Computed values

According to DFT (PBEsol), monoclinic Zn2GeSiN4 (P21) has a calculated band gap E_g of 2.67 eV.

At the HSEsol level, a (111) slab of cubic silver oxide (Pn-3m) (film thickness 10.9 Å) shows a calculated band gap E_g of 1.48 eV. Experimentally, bulk Ag2O (Pn-3m) has a band gap of 1.35 eV (approximate).

According to PBE+D2, a two-dimensional (2D) nanosheet of triclinic As2S3 (arsenic trisulfide) (P-1) (2 monolayers) has a calculated band gap E_g of 1.94 eV. Experimentally, bulk As2S3 (amorphous) has an optical gap of 2.28 eV (300 K, photon energy where absorption coefficient is 100 cm-1, optical absorption).

According to WC, rutile MgF2 (P42/mnm) has a calculated band gap E_g of 6.77 eV. When it is measured, the optical gap is 11.8 eV (single crystal).